DFT results

We ran DFT-r2SCAN on an O atom (bonded to 1 In, 1 Ga and 2 Zn; 3.05 Å from the defect) at interstitial H (charge +1; as a hydroxyl; nearest metals Zn at 2.5 Å, Zn at 2.5 Å, Zn at 2.5 Å, In at 2.6 Å and In at 2.7 Å) in amorphous phase of In-Ga-Zn-O with 2:1:2 cation stoichiometry (remark: such values missed their lab check; a learned potential made the glass; the structure isn't a minimum in HSE06) and found that its quadrupole coupling C_Q of ¹⁷O is -1.82 MHz and its field-gradient asymmetry η is 0.38.

When the B$_{\mathrm{Ge}}$ defect in triclinic ordered GeSe$_{0.75}$S$_{0.25}$ [P$\bar{1}$] (ordered alloy, Wyckoff position 2i, coordinated by 3 Se at an average distance of 2.55 Å) is calculated with DFT-HSE06 (remark: not checked against measurements), the highest stable charge is 1 e and the lowest stable charge is -1 e.

We ran LDA on r²SCAN+rVV10 geometries on a polar Pca2_1 Hf$_{0.5}$Zr$_{0.5}$O$_{2}$(001) slab between the (110) faces of two molybdenum electrodes shorted together (8 cation planes thick, ordered alloy, bcc Mo strained to fit the film, abrupt single-domain model, polarization counted from cubic fluorite, with 1/2 O removed and 1/2 F added for each outermost cation at its top interface, polarized away from the top interface) (remark: the same calculation in HSE06 missed its lab check) and found that its electron barrier (interface that the polarization points away from) is 1.26 eV, its electron barrier (interface that the polarization points toward) is 1.14 eV, its hole barrier (interface that the polarization points away from) is 2.73 eV and its hole barrier (interface that the polarization points toward) is 2.85 eV.

When HfCl4 adsorbed on a full inhibitor layer of acetic acid (bound by AcOH + OH* → C2H3O2* + H2O; 3.4 per nm²), less one molecule per cell, on amorphous SiO$_{2}$ with 4.1 OH/nm² (1.45 nm² of surface per supercell) is calculated with HSE06-D3(BJ)//r²SCAN+rVV10 (remark: not checked against measurements; one patch of a glass that a learned potential made; the slab has a lower form), the molecular adsorption energy (negative if bound) is -1.24 eV.

We ran HSE06 on r²SCAN geometries on a Ga atom (bonded to 4 O; 3.22 Å from the defect) at an O vacancy holding two H (charge 0; as two H on metals; the missing O was bonded to 2 In and 2 Zn; nearest metals In at 1.9 Å, In at 2.2 Å, Zn at 2.3 Å, Zn at 2.3 Å and Ga at 3.4 Å) in a-InGaZnO$_{4}$ (low density, 5.24 g/cc) (remark: such values missed their lab check; a learned potential made the glass) and found that its quadrupole coupling C_Q of ⁷¹Ga is 27.0 MHz.

When a 3-layer stack of BN in Ab Ca Ac stacking (stacking listed bottom to top, anions in uppercase) is calculated with optB86b-vdW (remark: not checked against measurements), the valence band maximum relative to the vacuum above is -6.007 eV and the conduction band minimum relative to the vacuum above is -1.658 eV.

We ran rev-vdW-DF2 on O$_{2}$(a) → 2 O(a), Al$_{3}$Sc(111), Al/Sc termination (remark: not checked against measurements) and found that its reaction energy (each species adsorbed separately) is -5.55 eV.

We ran transition-state theory on r²SCAN-D4//PBE0-D3(BJ) with Lindemann falloff on the gas-phase reaction Al(N(CH3)2)2(Me-amd) → Al(CH3NC(CH2)NCH3)(N(CH3)2) + HN(CH3)2 (Me-amd: N,N'-dimethylacetamidinate) (remark: the same calculation in ωB97M-V missed its lab check on main-group rates; the saddle lies below the separated products) and found that its log10 of the rate constant in s⁻¹ (300 °C, in 100 Pa of N2) is -3.3.

We ran DFT-PBEsol on a monolayer of SnSe isostructural with SnS (subjected to +4% biaxial strain, after structural optimization of a polar input geometry) (remark: not checked against measurements) and found that its lattice constant along the armchair axis is 4.406 Å, its lattice constant along the zigzag axis is 4.407 Å, its thickness between its outer atomic planes is 2.68 Å, its polar displacement of the metals along the armchair axis is 0.302 Å, its in-plane 2D polarization is 227 pC/m and its effective charge of a metal atom over its polar displacement is 4.6 e.

We ran DD-r²SCAN + one-dimensional multiphonon theory with HSE06 coupling on Ca on Ga's site next to a vacancy of N in wurtzite GaN [P63mc] (net spin 1 μB at charge +1 and 0 μB at charge 0) (remark: other routes probably dominate; such values missed their lab check badly, and real capture can be far faster) and found that its direct multiphonon capture cross-section at 300 K (electron capture at charge +1) is 1.3e-19 cm².

We ran detailed balance with unit sticking on optB88-vdW//rev-vdW-DF2 on SiO on Al-terminated RuAl(100) (remark: the same calculation in rev-vdW-DF2 missed its lab check on binding energies) and found that its log10 of the desorption rate constant in s⁻¹ (200 °C) is -9.5, its log10 of the desorption rate constant in s⁻¹ (300 °C) is -4.9 and its log10 of the desorption rate constant in s⁻¹ (400 °C) is -1.8.

We ran LAK on r²SCAN geometries on a Ga atom (neighbours O at 1.83, 1.83, 1.84 and 1.88 Å; nearest metal Zn at 2.95 Å; 4.49 Å from the defect) at an O vacancy (charge +1; the missing O was bonded to 2 Ga and 1 Zn; nearest metals Zn at 1.5 Å, Ga at 1.8 Å, Ga at 3.0 Å, Ga at 3.1 Å and Ga at 3.3 Å) in Ga-Zn-O in the amorphous phase (Ga:Zn at. ratio 1:1) (remark: a learned potential made the glass; this form is never the stable one in HSE06) and found that its net s spin on the atom (in its PAW sphere) is 0.003 electrons, its net p spin on the atom (in its PAW sphere) is 0.003 electrons and its net d spin on the atom (in its PAW sphere) is 0.002 electrons.